- bare Cu(111) versus amorphous TiO2 with 4.1 OH per nm², initial uptake of tetraisopropoxohafnium with no inhibitor, precursor at 10 Pa: transition-state theory on rev-vdW-DF2//r2SCAN+rVV10 (no better than guessing on published processes) (remark: this method missed its lab check on sticking probabilities; first steps on ideal surfaces, not a film's selectivity; one patch of a glass that a learned potential made; the limits are for a further step that takes 1 s or no time; this approach missed its lab check on selectivity; uptake on Cu(111) may be too high; uptake on TiO2 may be too high) lower limit of log10 of the uptake-rate ratio Cu(111)/TiO₂ at 150 °C -2.8, lower limit of log10 of the uptake-rate ratio Cu(111)/TiO₂ at 250 °C -3.8, lower limit of log10 of the uptake-rate ratio Cu(111)/TiO₂ at 350 °C -4.4, upper limit of the common logarithm of the uptake rate on Cu(111) divided by that on TiO₂, 150 °C 0.0, upper limit of the common logarithm of the uptake rate on Cu(111) divided by that on TiO₂, 250 °C -0.7, upper limit of the common logarithm of the uptake rate on Cu(111) divided by that on TiO₂, 350 °C -1.7
- alpha-quartz SiO₂ (#154), Mg on the Si site, charge -2, atom: Si with 4 O at 1.55 to 1.65 Å, 3.1 Å from the defect: r2SCAN Si Bader charge q (ground state) 3.21 e, Bader charge difference Δq of Si (defective minus pristine crystal) -0.02 e